Calculated properties

HfSi2O6 [No. 21], shear strain of +2.4% between the [100] and [001] directions / HSE06@PBE / calculated band gap: 6.69 eV
Ta4Nb4SiCN4 [No. 21] / DFT (PBE) / calculated band gap: 0.00 eV
Sr2ZrHfO6 [No. 124] / HSE06@PBE / calculated band gap: 5.75 eV
Al2SbBr [No. 8] / PBE+D3 / calculated band gap: 0.39 eV
zinc-blende GaN [No. 216] / GW (G₀W₀@PBE) / calculated band gap: 2.34 eV [expt.: band gap 3.3 eV (zincblende, 0 K)]
FePtNi2 [No. 51] / AM05 / calculated band gap: 0.00 eV
ordered MoSe0.5Te1.5 [No. 187], (0001)-plane biaxial strain: -1% / DFT (PBE) / calculated band gap: 0.36 eV
K2BiCPO7 [No. 11], ε_[100] = +4.5%, uniaxial / HSE06@PBE / calculated band gap: 5.42 eV
ScInAl2N4 [P2/m], -1% biaxial strain in the (001) plane / DFT (PBE) / calculated band gap: 1.86 eV
WAl [No. 123], keeping the TiAl lattice / PBEsol+SOC / calculated band gap: 0.00 eV
InAl5N6 [No. 8], under biaxial strain of +2.4% in the (100) plane, other dimensions fixed / r2SCAN meta-GGA / calculated band gap: 2.99 eV
ordered InSe0.5S0.5 [No. 160], at a pressure of 6 GPa / HSE06@PBE / calculated band gap: 1.36 eV